## In2O3 in the amorphous phase, In atom (bonded to 6 O at 2.13 to 2.28 Å), defect-free, melt-quenched sample 6
DFT-r2SCAN results
remark: such values missed their lab check, which had only other elements; a learned potential made the glass
C_Q(¹¹⁵In): 133 MHz
EFG asymmetry parameter η: 0.27

## RhAl intermetallic (Pm-3m), K diffusion via vacancies, replacing aluminum, with an aluminum-site vacancy as its partner
DFT-r2SCAN results
remark: this method missed its lab check; an upper bound
activation energy of diffusion at a fixed vacancy concentration: 2.03 eV

## Si vacancy containing 3 H atoms close to the interface between Si3N4 and the underlying Si(001), 3.8 Å deep in Si, measured from interface 1
DFT-r2SCAN results
remark: one site in one model; the defect moves or rebonds away from this site; includes a wider rearrangement of the stack; the carrier is trapped on other atoms nearby; not checked against measurements
binding energy (positive if bound) relative to 3 separate atoms of interstitial H 8.5 Å into the Si (Fermi level at the VBM of Si): 4.93 eV

## thermal ALD of NiAl on Al-terminated NiAl(100) from Ni(CH2CHCH2)2, then Al(CH3)3, doses: 10 Pa for 2 s then 100 Pa for 10 s, with 5 s purges
a mean-field microkinetic model on r2SCAN+rVV10//rev-vdW-DF2 (worse than guessing on published processes) results
remark: this model missed its lab check; growth from the precursor alone may be false; the model has no sink for the precursor's carbon, so any that stays limits growth; no growth of NiAl, with solid C favoured; that may be false, as this functional puts deposition too far uphill; not yet steady
net number of Al atoms deposited per unit area per cycle at 200 °C: 0.013 atoms/nm²
net number of Ni atoms deposited per unit area per cycle at 200 °C: 0.00 atoms/nm²

## substitutional indium (In_Hf) near the interface in an amorphous HfO2-on-In3GaZn2O8 stack, both layers amorphous, 2.1 Å from interface 2 in a-HfO2, coordinated by 7 O
DFT-HSE06 results
remark: one site in one model; a metastable level; involves a charge at which the stack's own anions bond to each other; this method missed its lab check
thermodynamic transition level ε(+1/0) relative to the valence band maximum of amorphous In3GaZn2O8: 1.70 eV
thermodynamic transition level (+1/0), energy below the conduction band minimum of amorphous In3GaZn2O8: 0.56 eV
thermodynamic transition level ε(+1/0) relative to the valence band maximum of amorphous HfO2: 1.64 eV
thermodynamic transition level (+1/0), energy below the conduction band minimum of amorphous HfO2: 3.91 eV

## CC(CF3)O* → CF3CO* + C* on Ir(100)
harmonic transition-state theory on rev-vdW-DF2 results
remark: this method missed its lab check on barriers
log10 kf(200 °C) in s⁻¹: 4.0
log10 kf(300 °C) in s⁻¹: 5.6
log10 kf(400 °C) in s⁻¹: 6.7
log10 of the reverse reaction rate per site in s⁻¹ at unit coverages and 300 °C: -2.4

## the reactant complex of the gas-phase ligand exchange Rh(acac)(cod) + AlCl3 → Rh(cod)Cl + Al(acac)Cl2, singlet; acac: acetylacetonate, cod: 1,5-cyclooctadiene
r2SCAN-D4//ωB97X-D3(BJ) results
remark: not checked against measurements
H_rel (298 K, separated reactants as zero): -139.5 kJ mol⁻¹

## the reaction Zr(CH3CH(CH2)CH3)CpCl2* + H* → ZrCpCl2* + CH3CH(CH3)CH3* on Al-terminated D023-ZrAl3(110)
r2SCAN+rVV10//rev-vdW-DF2 results
remark: the same calculation in rev-vdW-DF2 missed its lab check
transition-state energy relative to the separately adsorbed reactants: 0.72 eV